α-cristobalite SiO2(101) slab bearing 4.9 single silanols (≡Si-OH) per square nanometer of surface, band of the O-H stretch of hydrogen-bonded OH bonded to Si (one mode per cell) at the reacting site before the step O-HfCl3* + H2S → O-HfCl2(SH)* + HCl (earlier: HfCl4 binds at O-H and loses Cl as HCl), 1.6 nm² cell by r²SCAN+rVV10 => average length of the bonds undergoing the stretching vibration 0.969 Å, bond-projected interatomic force constant in Cartesian coordinates 45.3 eV/Å², hydrogen-to-chlorine distance in the hydrogen bond 2.26 Å